Computed values

Calculations on Zn2Bi (#191) with SevenNet-0 (machine-learned potential) yield an E_f of 0.2 eV atom⁻¹.
Calculations on Co2Pt2GeSi3 (#6) with PET-OMat-S (machine-learned potential) (remark: without LO-TO splitting) yield a highest Γ-point phonon frequency of 397 cm⁻¹.
With DFT (r2SCAN), we obtain for Ge2In2STe4 (#8) (under 2 GPa) a volume per atom of 28 Å³ per atom.
With DFT (PBEsol), we obtain for Ba2ZrTiO6 (#123) a calculated direct gap E_g,dir of 2.263 eV.
With DFT (PBE), we obtain for Ga2AlN2P (P3m1) (+0.75% biaxial strain in the (0001) plane) a strain along the (0001) plane normal of -0.406 %.
With hybrid DFT (HSE06), we obtain for SnGeS2 (Pmn21) a calculated bandgap of 1.4 eV.
Calculations on In5Sb4Bi (R3m) with DFT (PBE) yield a calculated bandgap of 0.0 eV.
With DFT-LDA, we obtain for Si6C5Ge (#156) (remark: doubtful) a D(E) averaged from about 0.4 eV below to about 0.4 eV above E_F of 0.142 states/eV per atom.